Q: What does DFT-HSE06 give for SrAgP [P-6m2]?
A: The electronic DOS in a window of about ±0.2 eV centered on the Fermi energy is 0.047 states/eV per atom.

Task: estimate the WC result for Pt5Tl [Cmmm].
Answer: electronic DOS in a window of about ±0.2 eV centered on the Fermi energy 0.994 states/eV per atom

Task: estimate the DFT-PBEsol result for WMo2VC4 [Pmm2].
Answer: electronic DOS in a window of about ±0.2 eV centered on the Fermi energy 0.445 states/eV per atom, Hill shear modulus 224.8 GPa, Hill-averaged Young's modulus 558.4 GPa, Poisson's ratio (Voigt–Reuss–Hill average) 0.242, polycrystalline longitudinal sound velocity 8.155 km s⁻¹ and polycrystalline shear wave velocity 4.758 km s⁻¹

Q: What does DFT (LDA) give for Sc2LaNi [P4mm]?
A: The electronic DOS in a window of about ±0.2 eV centered on the Fermi energy is 1.494 states/eV per atom and the Fermi-surface average of vF is 2.023 10⁵ m/s.

Task: estimate the DFT-r2SCAN result for Ti2Al [Immm].
Answer: electronic DOS in a window of about ±0.2 eV centered on the Fermi energy 0.666 states/eV per atom, Fermi-surface average of vF 2.637 10⁵ m/s, directionally averaged bare plasma frequency 3.206 eV and directionally averaged resistivity–mean free path product 19.94 10⁻¹⁶ Ω m²

Task: estimate the DFT-HSE06 result for ordered Ti0.75Zr0.25Ru [Pmmm].
Answer: electronic DOS in a window of about ±0.2 eV centered on the Fermi energy 0.173 states/eV per atom

Task: estimate the DFT-HSE06 result for Zr3Mo [Cmmm].
Answer: electronic DOS in a window of about ±0.2 eV centered on the Fermi energy 0.943 states/eV per atom

Task: estimate the DFT-HSE06 result for SrMg2InGe [I4mm].
Answer: electronic DOS in a window of about ±0.2 eV centered on the Fermi energy 0.232 states/eV per atom

Task: estimate the DFT-PBEsol result for Ca2Rh3Ni [R-3m] (uniaxial strain ε = +2% along [1-100]).
Answer: electronic DOS in a window of about ±0.2 eV centered on the Fermi energy 0.902 states/eV per atom, strain-induced change in total energy 3.001 meV per atom and σ (uniaxial, tension positive) 2.934 GPa

Task: estimate the AM05 result for Ca2LuWO6 [C2/m] (lattice parameters set to Sr2LuWO6 values).
Answer: electronic DOS in a window of about ±0.2 eV centered on the Fermi energy 0.458 states/eV per atom

Task: estimate the DFT-r2SCAN result for Mo2IrRh [Cmmm].
Answer: electronic DOS in a window of about ±0.2 eV centered on the Fermi energy 0.509 states/eV per atom, Fermi-surface average of vF 6.610 10⁵ m/s, directionally averaged bare plasma frequency 7.354 eV and directionally averaged resistivity–mean free path product 7.740 10⁻¹⁶ Ω m²

Task: estimate the optB86b-vdW result for VNi [P4/mmm].
Answer: electronic DOS in a window of about ±0.2 eV centered on the Fermi energy 0.961 states/eV per atom, Fermi-surface average of vF 3.497 10⁵ m/s, Hill shear modulus 88.74 GPa, Hill-averaged Young's modulus 234.2 GPa, c11 403.1 GPa and c12 85.53 GPa

Q: What does r2SCAN+SOC give for B2Al3N3P2 [R3m]?
A: The electronic DOS in a window of about ±0.2 eV centered on the Fermi energy is 0.097 states/eV per atom.

Q: What does DFT-HSE06 give for HfTiCSb [P63mc]?
A: The electronic DOS in a window of about ±0.2 eV centered on the Fermi energy is 0.443 states/eV per atom.

Q: What does DFT-HSE06 give for Zr2N [Pnnm]?
A: The electronic DOS in a window of about ±0.2 eV centered on the Fermi energy is 0.354 states/eV per atom.

Task: estimate the DFT (LDA) result for LuCoBN [P4/nmm].
Answer: electronic DOS in a window of about ±0.2 eV centered on the Fermi energy 0.249 states/eV per atom